{"formula": "Cs2SnBr4I2(100) surface", "sg": "No. 139", "case": "7.9 Å film", "xc": "HISS", "remark": "doubtful: it includes the strain energy of another functional's geometry", "surface energy [J/m2]": 0.07}
{"formula": "CaYCu2Ge2(11-20) surface", "sg": "No. 164", "case": "6.3 Å film", "xc": "HSE", "remark": "doubtful: it includes the strain energy of another functional's geometry", "surface energy [J/m2]": 1.37}
{"formula": "Sr2PtAl(11-20) surface", "sg": "No. 160", "case": "10.8 Å film", "xc": "GGA-PBEsol", "surface energy [J/m2]": 0.71}
{"formula": "Mn(0001) surface", "sg": "No. 194", "case": "4.0 Å film", "xc": "vdW-DF3-opt1", "surface energy [J/m2]": 2.96}
{"formula": "TiRuRhZn(110) surface", "sg": "No. 99", "case": "4.3 Å film", "xc": "r²SCAN", "surface energy [J/m2]": 2.20}
{"formula": "Nb3TiC2Ge2(11-20) surface", "sg": "No. 156", "case": "6.3 Å film", "xc": "HSE12s", "remark": "doubtful: it includes the strain energy of another functional's geometry", "surface energy [J/m2]": 2.45}
{"formula": "TaCu(100) surface", "sg": "No. 129", "case": "11.1 Å film", "xc": "GGA-PBEsol", "surface energy [J/m2]": 2.55}
{"formula": "NbNi3", "sg": "R-3m", "case": "(0001) surface, 6.4 Å film", "xc": "GGA-PBEsol", "surface energy [J/m2]": 2.40}
{"formula": "IrPdSi2(010) surface", "sg": "No. 11", "case": "5.3 Å film", "xc": "r²SCAN", "surface energy [J/m2]": 1.87}
{"formula": "HfZrAuAg(110) surface", "sg": "No. 99", "case": "4.9 Å film", "xc": "SCAN+rVV10", "remark": "doubtful: it includes the strain energy of another functional's geometry", "surface energy [J/m2]": 1.76}
{"formula": "Nb3Ni5Sb5(100) surface", "sg": "No. 5", "case": "9.2 Å film", "xc": "HISS+SOC", "remark": "doubtful: it includes the strain energy of another functional's geometry", "surface energy [J/m2]": 1.81}
{"formula": "SrBe2P2(101) surface", "sg": "No. 139", "case": "10.5 Å film", "xc": "PET-MAD-S 1.6+D3(BJ) (machine-learned potential)", "surface energy [J/m2]": 1.08}
{"formula": "NbPd4(100) surface", "sg": "No. 87", "case": "15.6 Å film", "xc": "LDA", "remark": "doubtful: it includes the strain energy of another functional's geometry", "surface energy [J/m2]": 2.49}
{"formula": "Te(110) surface", "sg": "No. 221", "case": "8.9 Å film", "xc": "LDA", "surface energy [J/m2]": 0.44}
{"formula": "Pd6SnSb2(10-10) surface", "sg": "No. 189", "case": "19.3 Å film", "xc": "r²SCAN", "surface energy [J/m2]": 1.03}
{"formula": "Y4InSnC2", "sg": "P-6m2", "case": "(11-20) surface, 8.9 Å film", "xc": "BEEF-vdW", "remark": "doubtful: it includes the strain energy of another functional's geometry", "surface energy [J/m2]": 1.18}
{"formula": "Sr2CuO2Br(11-20) surface", "sg": "No. 166", "case": "6.0 Å film", "xc": "r2SCAN+SOC", "remark": "doubtful: it includes the strain energy of another functional's geometry", "surface energy [J/m2]": 0.72}
{"formula": "Ta5NbW6", "sg": "Immm", "case": "(001) surface, 13.6 Å film", "xc": "HSE", "remark": "doubtful: it includes the strain energy of another functional's geometry", "surface energy [J/m2]": 3.20}
{"formula": "ScNbCo2", "sg": "P4/mmm", "case": "(110) surface, 6.4 Å film", "xc": "r²SCAN", "remark": "doubtful: it includes the strain energy of another functional's geometry", "surface energy [J/m2]": 2.03}
{"formula": "ScCo6Ge6(10-11) surface", "sg": "No. 191", "case": "11.3 Å film", "xc": "PET-MAD-S 1.6 (machine-learned potential)", "surface energy [J/m2]": 1.73}
{"formula": "PtSbAs(001) surface", "sg": "No. 198", "case": "9.3 Å film", "xc": "PET-MAD-S 1.6 (machine-learned potential)", "surface energy [J/m2]": 1.00}
{"formula": "celestine (SrSO4)", "sg": "Pnma", "case": "(001) surface, 3.4 Å film", "xc": "r²SCAN", "surface energy [J/m2]": 0.50}
{"formula": "Al4GaP3As2", "sg": "Cm", "case": "(010) surface, 5.9 Å film", "xc": "GGA-PBEsol", "surface energy [J/m2]": 0.95}
{"formula": "Mo3Pd2N", "sg": "P4132", "case": "(001) surface, 5.1 Å film", "xc": "HSE", "remark": "doubtful: it includes the strain energy of another functional's geometry", "surface energy [J/m2]": 2.80}
{"formula": "Sc4SiPS2(100) surface", "sg": "No. 119", "case": "13.1 Å film", "xc": "HSE", "remark": "doubtful: it includes the strain energy of another functional's geometry", "surface energy [J/m2]": 0.74}
{"formula": "La3Pd(110) surface", "sg": "No. 63", "case": "3.7 Å film", "xc": "r2SCAN+SOC", "surface energy [J/m2]": 0.90}
{"formula": "α-cristobalite GeO2(001) surface", "case": "7.2 Å film", "xc": "r²SCAN", "surface energy [J/m2]": 1.69}
{"formula": "Sr2HfS4", "sg": "Pbam", "case": "(100) surface, 14.6 Å film", "xc": "GGA-PBEsol", "surface energy [J/m2]": 0.86}
{"formula": "WNi3(0001) surface", "sg": "No. 194", "case": "6.3 Å film", "xc": "GGA-PBEsol", "surface energy [J/m2]": 2.54}
{"formula": "Si2CGe(100) surface", "sg": "No. 42", "case": "12.2 Å film", "xc": "PET-OMat-S (machine-learned potential)", "surface energy [J/m2]": 0.96}
{"formula": "Ag4Cu(110) surface", "sg": "No. 47", "case": "6.8 Å film", "xc": "r2SCAN+SOC", "remark": "doubtful: it includes the strain energy of another functional's geometry", "surface energy [J/m2]": 0.98}
{"formula": "ZrNbW2N4(11-20) surface", "sg": "No. 187", "case": "5.9 Å film", "xc": "HSE", "remark": "doubtful: it includes the strain energy of another functional's geometry", "surface energy [J/m2]": 2.18}